First-principles data

Al3NPAs (space group P3m1), Te substituting for P, 1 in 4 by MACE-MPA-0+D3(BJ) (machine-learned potential) => substitutional energy 1.24 eV